Computed values

Within mBJ, GeS2 in P42/nmc, tetragonal is found to have a theoretical largest eigenvalue gap in the neighborhood of the Fermi level of 2.149 eV and a theoretical energy of the lowest unoccupied state relative to the highest occupied state of 2.149 eV. In the lab, GeS2 (phase not stated) shows a band gap of 3.4 eV.
Cd substituting for In (next to 3 As and 1 P) in In2Ga3PAs4 in Cm (1 in 6) was studied in TASK, where its theoretical largest eigenvalue gap in the neighborhood of the Fermi level equals 1.108 eV and its theoretical energy of the lowest unoccupied state relative to the highest occupied state equals 0.000 eV.